| crystal | case | theory | result |
|---|---|---|---|
| Mo4SeS3Te4 | neutral molybdenum vacancy (V_Mo) (next to 2 S, 1 Se and 3 Te) in a sheet, 36-atom host supercell | DFT-PBEsol | height difference Δz between the highest and lowest atoms 3.665 Å; average outward breathing displacement of the defect's nearest neighbours -0.035 Å; maximum host-atom displacement 0.348 Å |
| ScTeCl | Si substituting for Sc in a sheet, under +1% of biaxial strain in its plane, 25% Si | DFT-PBEsol | height difference Δz between the highest and lowest atoms 3.155 Å; doped-site bond distance d_avg, averaged over the 6 nearest neighbours 2.906 Å; relative variation of the area per atom 0.000 % |